Simulation summary

Within r²SCAN, the (110) surface of PrO (Fm-3m) (ending in half a plane of PrO over PrO) is found to have an outer atoms move out from slab middle (Pr) of -0.12 Å and an outer atoms move out from slab middle (O) of -0.15 Å.
Within r2SCAN with HSE06 band edges, N on O's site in Ba2Ca(BO3)2 (C2/m) (site 8j at 0.02 0.28 0.27) is found to have a transition level above valence band (+1/0) of 0.92 eV, a transition level below conduction band (+1/0) of 4.98 eV, a transition level above valence band (0/-1) of 2.85 eV and a transition level below conduction band (0/-1) of 3.05 eV.
The (001) surface of Nb2Ir2InSb (I-42d) (ending in Nb2InSb over 2 Ir, from the bulk band edges) was studied in HSE, where its ionization energy equals 4.58 eV.
A substitutional nitrogen impurity at the oxygen site in Y4Hf3O12 (P-1) (Wyckoff position 2i (0.48, 0.12, 0.41)) was studied in r2SCAN with HSE06 band edges, where its transition level above valence band (+3/+2) equals 0.96 eV, its transition level below conduction band (+3/+2) equals 5.16 eV, its transition level above valence band (0/-1) equals 2.21 eV and its transition level below conduction band (0/-1) equals 3.90 eV.
Within HSE, the (001) surface of Cs3AlP2 (P21/c) (ending in Cs over Cs, P, Cs, P, Cs, Cs and Al, from the bulk band edges) is found to have an electron affinity of 0.40 eV.
Within r2SCAN with HSE06 band edges, a substitutional sulfur impurity at the nitrogen site in Li8N2Se (I41md) (growth conditions most conducive to defect formation) is found to have a formation energy with Fermi level at valence band top (charge +1) of -0.73 eV and a formation energy with Fermi level at valence band top (charge 0) of 2.26 eV.
Within r²SCAN, the (101) surface of rutile VO2 (P42/mnm) (ending in O over V) is found to have a tensile surface stress averaged over directions of -0.3 N/m.
Within r2SCAN+rVV10 with HSE06 band edges, a substitutional yttrium impurity at the strontium site in rock-salt strontium monotelluride (Fm-3m) (growth conditions most conducive to defect formation) (remark: further charges may be stable) is found to have a formation energy with Fermi level at valence band top (charge +1) of -1.82 eV, a formation energy with Fermi level at valence band top (charge 0) of 0.47 eV and a formation energy with Fermi level at valence band top (charge -1) of 3.53 eV.
Within r2SCAN+rVV10 with HSE06 band edges, B1 lead monoselenide is found to have a p type limit above valence band of -0.74 eV and a n type limit below conduction band of -0.30 eV.
Within r2SCAN with HSE06 band edges, interstitial nitrogen in β-strontium carbodiimide is found to have a unpaired electrons (charge +1) of 2, a unpaired electrons (charge 0) of 1, a unpaired electrons (charge -1) of 0.00 and a unpaired electrons (charge -2) of 1.
Within r²SCAN, the (110) surface of C15 ScCo2 (terminated by ScCo over Co) is found to have a work function of 3.36 eV.
Within r²SCAN, the (100) surface of infinite-layer SrCuO2 (P4/mmm) (ending in half a plane of CuO over SrO) is found to have an outer atoms move out from slab middle (Cu) of -0.09 Å and an outer atoms move out from slab middle (O) of -0.03 Å.
Within HSE, a vacant silicon site complexed with a substitutional boron impurity at the silicon site in 3C-carborundum (F-43m) (remark: B_Si–v_Si can rearrange into a lower defect; v_Si can rearrange into a lower defect) is found to have a binding energy (positive if they attract) (Fermi level at the conduction band's bottom) of -0.26 eV.
Zn_i diffusion in Y2O3 (yttrium sesquioxide) (Ia-3) (bixbyite, neutral charge state) was studied in r²SCAN (remark: In r2SCAN a form with the displaced host atom further from the guest, or the host further rearranged, lies up to 0.4 eV below the lowest compact form), where its migration barrier (in all three dimensions) equals 0.26 eV.
Within r²SCAN, the (100) surface of La2MgZnS5 (Cmc21) (ending in La2MgZnS5 over La2MgZnS5) is found to have an empty surface states below conduction bottom of 0.19 eV and a tensile surface stress averaged over directions of -0.2 N/m.
Within HSE, a vacant titanium site in Bi2Ti4O11 (bismuth tetratitanate) (C2/c) (Wyckoff position 8f (0.15, 0.26, 0.02)) (remark: further charges may be stable) is found to have a transition level above valence band (+2/+1) of 1.18 eV, a transition level below conduction band (+2/+1) of 2.42 eV, a transition level above valence band (+1/-4) of 1.28 eV and a transition level below conduction band (+1/-4) of 2.32 eV.
Within r²SCAN, the (10-1) surface of VNi4P16 (C2/c) (ending in P over Ni and 3 P) is found to have a tensile surface stress averaged over directions of 1.0 N/m.
The (110) surface of Sc5SiSe4 (I4/m) (terminated by Se over Sc and Se) was studied in r²SCAN, where its outer atoms move out from slab middle (Se) equals 0.11 Å.
A chemically disordered alloy of AlN1−xSbx (x = 0.067) (P63mc) was studied in r²SCAN, where its mean nearest neighbour distances (Al–N) equals 1.92 Å and its mean nearest neighbour distances (Al–Sb) equals 2.42 Å.
B on As's site in cristobalite-type BAsO4 (I-4) (in the growth that favours it most) was studied in r2SCAN with HSE06 band edges (remark: further charges may be stable), where its formation energy with Fermi level at valence band top (charge 0) equals 3.73 eV, its formation energy with Fermi level at valence band top (charge -1) equals 6.37 eV and its formation energy with Fermi level at valence band top (charge -2) equals 10.11 eV.
Hydrogen in an interstitial position in cubic scandium sesquioxide (Ia-3) was studied in r2SCAN with HSE06 band edges, where its transition level above valence band (+1/-1) equals 3.63 eV and its transition level below conduction band (+1/-1) equals 2.07 eV.
Within r²SCAN, Cu_i diffusion in ZrO2 (zirconium(IV) oxide) (P42/nmc) (tetragonal, 2+ charge state, unpaired electrons: 1) (remark: r2SCAN's barrier changed by +0.36 eV from the smaller supercell to the larger, so it may not be converged in the cell's size; With this defect the whole of the smaller supercell can distort from the tetragonal structure, and fall in r2SCAN by 0.7 eV; The lowest form's or the saddle's largest moves, in the smaller cell and then in HSE06, add up to over 0.8 Å, so HSE06's value is less sure) is found to have a migration barrier (in all three dimensions) of 1.98 eV.
A substitutional tantalum impurity at the hafnium site complexed with a substitutional lanthanum impurity at the hafnium site in monoclinic hafnium(IV) oxide (P21/c) was studied in PBE0, where its binding energy (positive if they attract) (La_Hf(0) + Ta_Hf(+1) → La_Hf–Ta_Hf(+1)) equals 0.19 eV, its binding energy (positive if they attract) (La_Hf(-1) + Ta_Hf(+1) → La_Hf–Ta_Hf(0)) equals 0.34 eV, its binding energy (positive if they attract) (La_Hf(-1) + Ta_Hf(0) → La_Hf–Ta_Hf(-1)) equals 0.14 eV and its binding energy (positive if they attract) (La_Hf(-1) + Ta_Hf(-1) → La_Hf–Ta_Hf(-2)) equals -0.05 eV.
The (114) surface of CuGa3As2Se2 (P-4m2) (terminated by CuGa3As2Se2 over CuGa3As2Se2, from the bulk band edges) was studied in r²SCAN, where its electron affinity equals 4.51 eV.
Within r2SCAN with HSE06 band edges, a substitutional strontium impurity at the potassium site in KH (potassium hydride) (Fm-3m) (μ_i fixed by the host's decomposition phases) is found to have a formation energy with Fermi level in mid gap of -0.46 eV.
Cu6Zn3Sn3Se4S8 (Cm) was studied in r²SCAN, where its energy above hull equals 18 meV/atom, its cohesive energy equals 3.50 eV/atom, its density equals 5.00 g/cm³ and its formation energy with spin-orbit coupling equals -0.531 eV/atom.
A substitutional lithium impurity at the zinc site in Mg3ZnO4 (P-43m) was studied in r2SCAN with HSE06 band edges (remark: further charges may be stable), where its emission width at 300 K (electron capture at charge 0) equals 0.66 eV.
Within r²SCAN, the (001) surface of C54 RuAl2 (terminated by RuAl2 over RuAl2, from the bulk band edges) is found to have an ionization energy of 4.11 eV.
The (100) surface of marcasite iron ditelluride (Pnnm) (terminated by Te over Fe, from the bulk band edges) was studied in r²SCAN, where its electron affinity equals 4.46 eV.
A dilute Cu impurity in orthorhombic tungsten(IV) telluride was studied in r2SCAN+rVV10 (remark: it replaces W), where its heat of solution at saturation equals 1.44 eV and its change of volume equals 2.9 Å³ per solute atom.
Within r2SCAN+rVV10, a chemically disordered alloy of CdxPd1−xSe (x = 0.75) (P63mc) (remark: The cell didn't keep the structure that is given, since its atoms moved up to 1.1 Å from their sites and it was strained by 6%, so its values are those of a distorted form) is found to have a mean lengths of the given structures bonds (Cd–Se) of 2.65 Å and a mean lengths of the given structures bonds (Pd–Se) of 2.50 Å.
Within HSE, a substitutional tantalum impurity at the hafnium site complexed with a substitutional lanthanum impurity at the hafnium site in HfZrO4 (hafnium zirconate) (Pc) (ordered alloy) (remark: another spin is within 0.1 eV) is found to have a net spin moment (charge -2) of 0 μB.